compound, space group, method, remark, highest-frequency Γ mode without LO–TO splitting [cm⁻¹]
Sn₂GeSi₂, #12, MACE-MPA-0 (machine-learned potential), without LO-TO splitting, 374
PtNi₃Al₆, #156, GGA-PBEsol, without LO-TO splitting, 390
TaPd, #123, WC, without LO-TO splitting, 181
Sc₃Pt₃CuGe₂, #189, GGA-PBEsol, without LO-TO splitting, 277
VCo3Ni3, P63/m, SevenNet-l3i5 (machine-learned potential), without LO-TO splitting, 298
TaMo2CN2, P-6m2, SevenNet-0 (machine-learned potential), without LO-TO splitting, 630
Mn₂ZnC, #166, PET-OMat-S (machine-learned potential), without LO-TO splitting, 640
Sc₅AuCu₄, #123, PET-OMAD-S (machine-learned potential), without LO-TO splitting, 236
MoNi5, P-62m, GGA-PBEsol, without LO-TO splitting, 299
Ti₄CoPd, #123, GGA-PBEsol, without LO-TO splitting, 327
ZrAgZn₂, #225, GGA-PBEsol, without LO-TO splitting, 214
Pd₃Sn₄, #166, GGA-PBEsol, without LO-TO splitting, 209
AgMnSe₂, #160, r²SCAN, not the ground state; without LO-TO splitting, 234
CoNi4Cu, P4/mmm, GGA-PBEsol, without LO-TO splitting, 297
Au₂AgZn₄, #166, MACE-MPA-0 (machine-learned potential), without LO-TO splitting, 169
Zr₃Co₂Cu₃, #189, EAM (force field), doubtful: it relaxed to a cell whose proportions differ from the given one's by over 8%; without LO-TO splitting, 277
RuPd2NiGe2, P42/nmc, GGA-PBEsol, without LO-TO splitting, 299
LiYI4, P2/m, rev-vdW-DF2, without LO-TO splitting, 234
Hf₄GeC₂Bi, #187, PET-OMAD-S (machine-learned potential), without LO-TO splitting, 580
AgAuPdSn, #156, SevenNet-0 (machine-learned potential), without LO-TO splitting, 177
VPtGa, #107, PET-OMat-S (machine-learned potential), without LO-TO splitting, 280
Ba₃In₄Ge₂, #12, GGA-PBEsol, without LO-TO splitting, 167
Au₂Ag₃In₂, #12, GGA-PBEsol, without LO-TO splitting, 153
double perovskite Sr₂InReO₆, -, MACE-MPA-0 (machine-learned potential), without LO-TO splitting, 646